Simulation summary

Crystal & Space group & Theory & Result \\
\hline
SrBi$_2$Te$_4$ & R$\bar{3}$m, rhombohedral & derived from perturbation theory for the dielectric response (r²SCAN) & largest principal refractive index 3.92; mean Born charge of Bi 4.82 e \\
Ba$_2$HfTe$_2$Se$_2$ & Pbam, orthorhombic & derived from perturbation theory for the dielectric response (r²SCAN) & largest principal refractive index 2.90; largest principal Born charge of Hf 7.60 e \\
PdSnS & Pca2$_1$, orthorhombic & derived from perturbation theory for the dielectric response (r²SCAN) & largest principal refractive index 4.89; mean Born charge of Pd -1.83 e \\
HfCl$_4$ (hafnium tetrachloride) & P2/c, monoclinic & derived from perturbation theory for the dielectric response (r²SCAN) & largest principal refractive index 1.84; largest principal Born charge of Hf 4.80 e \\
Hg3Ta2(SO4)F10 & Fdd2 & derived from perturbation theory for the dielectric response (r²SCAN) & largest principal refractive index 1.89; largest principal Born charge of Ta 6.34 e \\
Bi2Se3 & Immm & derived from perturbation theory for the dielectric response (r²SCAN) & largest principal refractive index 5.61; mean Born charge of Bi 7.18 e \\
Tl$_2$PbSiTe$_4$ & I$\bar{4}$2m, tetragonal & derived from perturbation theory for the dielectric response (r²SCAN) & largest principal refractive index 3.69; mean Born charge of Tl 2.38 e \\
WMoO6 & Pc & derived from perturbation theory for the dielectric response (r²SCAN) & largest principal refractive index 2.54; largest principal Born charge of Mo 9.32 e \\